Y4N2Te2Se [#12], (20-1) face, outermost layer half a layer of Se, subsurface YTe, from the bulk band edges; HSE06 hybrid DFT; conduction band minimum below the vacuum level 3.89 eV
LaCuxAl1−xO3 (x = 0.25) [#167], random solid solution; r2SCAN meta-GGA; energy of mixing 19.8 meV atom⁻¹; regular-solution interaction parameter 0.528 eV per shared site; net spin moment m_s 0.00 μ_B/atom; ρ 6.68 g cm⁻³; excess volume over the linear Vegard interpolation between end members 0.3 %
magnesium orthovanadate [#166], O self-interstitial (O_i); HSE06 hybrid DFT (remark: further charges may be stable); (2+/+) charge transition level above the VBM 0.84 eV; (2+/+) charge transition level below the CBM 4.14 eV; (+/0) charge transition level above the VBM 1.61 eV; (+/0) charge transition level below the CBM 3.36 eV; (0/2-) charge transition level above the VBM 3.87 eV; (0/2-) charge transition level below the CBM 1.11 eV
okayamalite (Ca2SiB2O7), (201) face, outermost layer 2 O, subsurface O, from the bulk band edges; r2SCAN meta-GGA; ionisation energy 6.92 eV
La2Ni2GeSi [#187], (10-10) face, outermost layer half a layer of La, subsurface NiSi; r2SCAN meta-GGA; work function φ 2.04 eV
terbium dialuminide [#227], (111) face, outermost layer Tb, subsurface Al; r2SCAN meta-GGA; work function φ 3.25 eV
BaTiOF4 [#57], (001) face, outermost layer half a layer of OF2, subsurface BaTiF2, from the bulk band edges; HSE06 hybrid DFT; ionisation energy 9.23 eV
strontium orthogermanate [#14], H interstitial (H_i), in the growth that favours it most; r2SCAN with HSE06 band edges; ΔE_f(q = +1) with the Fermi energy at the VBM -2.23 eV; ΔE_f(q = -1) with the Fermi energy at the VBM 5.71 eV
CuCoF4 [#65], (110) face, outermost layer half a layer of Cu, subsurface F, from the bulk band edges; HSE06 hybrid DFT; ionisation energy 7.59 eV
CaV2O6 [C2/m], V on Ca's site, in the growth that favours it most; r2SCAN with HSE06 band edges; defect formation energy with E_F halfway between the VBM and CBM -0.17 eV
Ca2Sb [#139], (103) face, outermost layer half a layer of Ca, subsurface Ca and Sb; r2SCAN+rVV10; out-of-plane displacement of outer calcium atoms (positive away from the slab centre) -0.02 Å
Cu2CdSnTe2S2 [#42], vacancy on the Cd sublattice (V_Cd), in the growth that favours it most; r2SCAN+rVV10 with HSE06 band edges; defect formation energy with E_F halfway between the VBM and CBM 0.89 eV
Al17O21N3 [P1], N on Al's site, site 1a at 0.74 0.37 0.51, in the growth that favours it most; r2SCAN with HSE06 band edges (remark: further charges may be stable); defect formation energy with E_F halfway between the VBM and CBM 6.85 eV
wurtzite aluminium nitride [#186], Ti-Ge pair (Ti_Al–Ge_Al); HSE06 hybrid DFT; pair binding energy for E_F at the VBM (positive means attraction) -0.57 eV; pair binding energy for E_F at midgap (positive means attraction) -0.57 eV; pair binding energy for E_F at the CBM (positive means attraction) 0.23 eV; pair binding energy for neutral defects (positive means attraction) 0.91 eV
monoclinic hafnium(IV) oxide, Ca-Ba pair (Ca_Hf–Ba_Hf); HSE06 hybrid DFT; pair binding energy for (Ba_Hf–Ca_Hf)′′′′ from Ba_Hf′′ + Ca_Hf′′ (positive means attraction) -0.54 eV
Mg3VO4 [#65], (010) face, outermost layer MgVO2, subsurface Mg2O2, from the bulk band edges; HSE06 hybrid DFT; conduction band minimum below the vacuum level -0.50 eV
4H-carborundum, O-H pair (O_i–H_i); r2SCAN meta-GGA; pair binding energy for (H_i–O_i)• from H_i• + O_i× (positive means attraction) 1.94 eV; pair binding energy for (H_i–O_i)′ from H_i′ + O_i× (positive means attraction) 0.69 eV
ordered NiGe0.75Si0.25 [#11], Ge–Si antisite pair, charge: 0; r2SCAN meta-GGA; total energy change on exchanging the positions of two nearby atoms -0.03 eV
AlAs, O migration by the interstitial mechanism, zinc-blende, charge -2; r2SCAN meta-GGA; migration barrier in all three dimensions 2.49 eV
perovskite TmVO3, (121) face, outermost layer 2 O, subsurface 2 O and O; r2SCAN+U (remark: 4f moments left out); magnetization integrated within the sphere around each topmost V atom 1.38 μ_B
cubic Sc2O3 [Ia-3], Al on Sc's site next to a vacancy of Sc; PBE0; pair binding energy for (Al_Sc–V_Sc)× from Al_Sc× + V_Sc× (positive means attraction) 0.44 eV; pair binding energy for (Al_Sc–V_Sc)′′′ from Al_Sc× + V_Sc′′′ (positive means attraction) -0.15 eV
Y5Si4 [#62], dilute solid solution of gold; r2SCAN meta-GGA (remark: it replaces Si); solution enthalpy at the solid solubility limit 0.08 eV; misfit volume ΔV 4.6 Å³ per solute atom
Nd3MnAlS7 [#173], (11-20) face, outermost layer Nd, subsurface NdS2; r2SCAN meta-GGA (remark: 4f levels left out); energy of occupied surface states above the valence band maximum 0.14 eV; isotropic surface stress f (tensile positive) 0.2 N/m
zincite (zinc monoxide), neutral vacancy on the O sublattice (V_O), O-rich; r2SCAN meta-GGA; formation energy of the unrelaxed defect 4.50 eV; change in net magnetisation 0.0 μ_B
ordered Cd0.5Zn0.5S [#26], Zn on the Cd site (Zn_Cd), in the growth that favours it most; r2SCAN with HSE06 band edges; ΔE_f(q = +2) with the Fermi energy at the VBM 0.89 eV; ΔE_f(q = 0) with the Fermi energy at the VBM 0.05 eV
HT-clinoenstatite magnesium metasilicate, Mg-site Li (Li_Mg), site 4e at 0 0.74 0.25, in the growth that favours it most; r2SCAN with HSE06 band edges (remark: further charges may be stable); defect formation energy with E_F halfway between the VBM and CBM -0.11 eV
AgGaP2Se6 [#163], small electron polaron; r2SCAN+rVV10 (remark: no self-trapped carrier was found); polaron binding energy 0.00 eV
UFeSi [#62], (100) face, outermost layer Si, subsurface Fe; r2SCAN meta-GGA; work function φ 4.23 eV
A-type lanthanum sesquioxide, Ge-Ge pair (Ge_La–Ge_La); HSE06 hybrid DFT (remark: some electrons of Ge_La–Ge_La(-4) may be the host's own; Ge_La–Ge_La(-4) may not be converged; the host may rearrange around Ge_La–Ge_La(-4)); metastable (3-/4-) charge transition level above the VBM 4.14 eV; metastable (3-/4-) charge transition level below the CBM 1.17 eV
C2H10N2O6P2Zn2 [#14], vacancy on the H sublattice (V_H), site 4e at 0.14 0.58 0.93; r2SCAN+rVV10 with HSE06 band edges (remark: further charges may be stable); (+/0) charge transition level above the VBM 2.79 eV; (+/0) charge transition level below the CBM 4.30 eV; (0/-) charge transition level above the VBM 5.12 eV; (0/-) charge transition level below the CBM 1.98 eV
KLi4NbO5 [P-1], Ba on K's site; r2SCAN with HSE06 band edges; zero-phonon transition energy for hole capture by the q = 0 defect 4.70 eV; lattice relaxation energy for hole capture by the 0 charge state 0.71 eV; average vibrational quantum for hole capture by a center of charge 0 76 meV; lower bound on the Huang–Rhys factor S for hole capture in charge state 0 9.4; classical hole capture barrier (q = 0) 5.58 eV; emission peak energy for radiative hole capture in charge state 0 3.99 eV
alpha-rhombohedral elemental boron, (10-14) face, outermost layer B, subsurface B, from the bulk band edges; r2SCAN meta-GGA; ionisation energy 5.34 eV